DFT results

At the a mean-field microkinetic model on optB88-vdW//rev-vdW-DF2 (worse than guessing on published processes) level, thermal ALD of Ru on Ru(10-15) using sequential pulses of Ru(TMM)(CO)3, O2 and H2 (doses: 10 Pa for 2 s then 100 Pa for 10 s then 100 Pa for 10 s, with 5 s purges, tmm: trimethylenemethane) (remark: this model missed its lab check; every site acts as a step edge in the model; the precursor already loosens a ligand as it lands; the model has no sink for the precursor's carbon, so any that stays limits growth) shows a lower bound of the atomic layer deposition temperature window, scanned over 50–400 °C of 150 °C.

At the a mean-field microkinetic model on RPBE//rev-vdW-DF2 (worse than guessing on published processes) level, IrSi thermal ALD (IrF6 → SiH3CH3 pulse sequence) on IrSi(011) (Si-terminated, b < a < c) (doses: 10 Pa for 2 s then 100 Pa for 10 s, with 5 s purges) (remark: this model missed its lab check; depends on steps whose barriers are unknown; some by-products' volatility is assumed; saturation is unsure, as dense layers rebuild the surface; a dose's limit may be the assumed depth at some temperatures) shows a lower bound of the atomic layer deposition temperature window, scanned over 50–400 °C of 250 °C and an upper edge of the ALD window within the scanned range of 50 to 400 °C of 375 °C.

According to a mean-field microkinetic model on r2SCAN+rVV10//rev-vdW-DF2 (worse than guessing on published processes), thermal atomic layer deposition of Rh on Rh(111) using Rh(CH2CHCH2)3, NH3 and H2, pulsed in that order (doses: 10 Pa for 2 s then 100 Pa for 10 s then 100 Pa for 10 s, with 5 s purges) (remark: this model missed its lab check; the model has no sink for the precursor's carbon, so any that stays limits growth; the slab's lower magnetic state isn't used) has a lower bound of the atomic layer deposition temperature window, scanned over 50–400 °C of 50 °C.

According to a mean-field microkinetic model on r2SCAN+rVV10//rev-vdW-DF2 (worse than guessing on published processes), thermal ALD of Ir on Ir(111) from Ir(C2H4)2Cp, then O2, then CH3OH (doses: 10 Pa for 2 s then 100 Pa for 10 s then 100 Pa for 10 s, with 5 s purges) (remark: this model missed its lab check; the model has no sink for the precursor's carbon, so any that stays limits growth) has a lower bound of the atomic layer deposition temperature window, scanned over 50–400 °C of 250 °C.

According to a mean-field microkinetic model on rev-vdW-DF2 (worse than guessing on published processes), thermal ALD of RhSi on Si-terminated MnP-type RhSi(011) (axes b < a < c) from Rh(CH2CHCH2)(CO)2, then SiH3Cl (doses: 10 Pa for 2 s then 100 Pa for 10 s, with 5 s purges) (remark: this model missed its lab check; growth from the precursor alone may be false; the model has no sink for the precursor's carbon, so any that stays limits growth; some by-products' volatility is assumed; the precursor may go on decomposing, so the real window may end far lower; the film may be impure; a dose's limit may be the assumed depth at some temperatures) has a lower bound of the atomic layer deposition temperature window, scanned over 50–400 °C of 225 °C.

At the a mean-field microkinetic model on rev-vdW-DF2 (worse than guessing on published processes) level, thermal ALD of TiSi2 with TiI4 precursor followed by Si3H8 co-reactant on TiSi2(021) (C49 phase, Si termination, a < c < b) (doses: 10 Pa for 2 s then 100 Pa for 10 s, with 5 s purges) (remark: this model missed its lab check; some by-products' volatility is assumed) shows a lower bound of the atomic layer deposition temperature window, scanned over 50–400 °C of 250 °C and an upper edge of the ALD window within the scanned range of 50 to 400 °C of 400 °C.

At the a mean-field microkinetic model on r2SCAN+rVV10//rev-vdW-DF2 (worse than guessing on published processes) level, thermal ABC-type ALD of RhAl (A = RhF6, B = Al(CH3)2Cl, C = H2) on Al/Rh-terminated RhAl(110) (doses: 10 Pa for 2 s then 100 Pa for 10 s then 100 Pa for 10 s, with 5 s purges) (remark: this model missed its lab check; saturation is unsure, as dense layers rebuild the surface; the window has gaps; a dose's limit may be the assumed depth at some temperatures; near this end, the outcome rests on a by-product's vapour pressure, which is very unsure; near this end, the cycles swing, perhaps falsely, and their mean is taken) shows a lower bound of the atomic layer deposition temperature window, scanned over 50–400 °C of 200 °C.

At the a mean-field microkinetic model on rev-vdW-DF2 (worse than guessing on published processes) level, thermal atomic layer deposition of NbSi2 from NbF5 followed by Si3H8 on the Si-terminated NbSi2(10-12) surface (doses: 10 Pa for 2 s then 100 Pa for 10 s, with 5 s purges) (remark: this model missed its lab check; saturation is unsure, as dense layers rebuild the surface; a dose's limit may be the assumed depth at some temperatures) shows a lower bound of the atomic layer deposition temperature window, scanned over 50–400 °C of 100 °C and an upper edge of the ALD window within the scanned range of 50 to 400 °C of 400 °C.

At the a mean-field microkinetic model on RPBE//rev-vdW-DF2 (worse than guessing on published processes) level, thermal ALD of Mo on Mo(110) from MoH2(EtCp)2, then O2, then H2 (doses: 10 Pa for 2 s then 100 Pa for 10 s then 100 Pa for 10 s, with 5 s purges) (remark: this model missed its lab check; the precursor already loosens a ligand as it lands; the model has no sink for the precursor's carbon, so any that stays limits growth; saturation is unsure, as dense layers rebuild the surface) shows a lower bound of the atomic layer deposition temperature window, scanned over 50–400 °C of 225 °C.

According to a mean-field microkinetic model on rev-vdW-DF2 (worse than guessing on published processes), thermal ALD of MoSi2 on Si-terminated tetragonal MoSi2(112) from MoBr4, then Si2H6 (doses: 10 Pa for 2 s then 100 Pa for 10 s, with 5 s purges) (remark: this model missed its lab check; growth from the precursor alone may be false; some by-products' volatility is assumed; saturation is unsure, as dense layers rebuild the surface; rests on which adsorbates are assumed to crowd each other; the precursor may go on decomposing, so the real window may end far lower; the film may be impure; a dose's limit may be the assumed depth at some temperatures) has a lower bound of the atomic layer deposition temperature window, scanned over 50–400 °C of 225 °C and an upper edge of the ALD window within the scanned range of 50 to 400 °C of 400 °C.

At the a mean-field microkinetic model on r2SCAN+rVV10//rev-vdW-DF2 (worse than guessing on published processes) level, thermal atomic layer deposition of TaSi2 from TaCl5 followed by SiH4 on the Si-terminated TaSi2(10-12) surface (doses: 10 Pa for 2 s then 100 Pa for 10 s, with 5 s purges) (remark: this model missed its lab check; some by-products' volatility is assumed; saturation is unsure, as dense layers rebuild the surface; near this end, may be a numerical spike) shows a lower bound of the atomic layer deposition temperature window, scanned over 50–400 °C of 325 °C and an upper edge of the ALD window within the scanned range of 50 to 400 °C of 325 °C.